At the r²SCAN level, Al2GeIn2MgSe8 (Cm) shows a volume per atom of 24.4 Å³/atom.